Crystal  Space group  Theory  Remark  Result
CdPt3O6  Cmmm  LDA  -  calculated smallest direct gap 0.249 eV
V3Zn  Pm-3n  r2SCAN  without LO-TO splitting  highest zone-center phonon frequency 269 cm⁻¹